Simulation summary

r2SCAN+rVV10 predicts that PtO2 (2L) (remark: this method failed a lab check: normal stiffness) has a normal stiffness of 135.5 GPa/nm. DFT-r2SCAN gives the GaN–a-Al0.6Hf0.4O1.24N0.31 interface (remark: a learned potential made the glass) an insulator density of 5.978 g/cm³ and an insulator's optical permittivity of 3.709. DFT-r2SCAN gives a-ZrO2 covered by crystalline Rh3Al (remark: a learned potential made the glass) a work function of the parted electrode of 4.859 eV and a unrelaxed work of separation of 1.781 J/m². r2SCAN+rVV10 predicts that Pm-3m ScRh3(111) on R-3c Al2O3(0001) has a shortest distance across of 2.29 Å and an interface dipole of 0.55 eV. DFT-r2SCAN predicts that a-HfO2 covered by crystalline Zr3TiN4, with 2 O/nm² at the interface (remark: a learned potential made the glass) has a work function of the parted electrode of 4.711 eV and a unrelaxed work of separation of 3.758 J/m². r2SCAN+rVV10 gives hexagonal YSi2(10-11) on top of monoclinic Nb2O5(100) a shortest distance across of 1.70 Å and an interface dipole of -0.89 eV. r2SCAN+rVV10 with HSE06 band edges gives hexagonal Nb5N6(10-10) deposited on cubic ZnS(100) (remark: this method failed a lab check: a barrier's change between two metals on one substrate) an electron barrier of 1.19 eV and a hole barrier of 2.22 eV. r2SCAN+rVV10 with HSE06 band edges predicts that hexagonal Nb2GaC(0001) deposited on cubic Ge(111) (remark: this method failed a lab check: a barrier's change between two metals on one substrate) has an electron barrier of 0.51 eV and a hole barrier of 0.16 eV.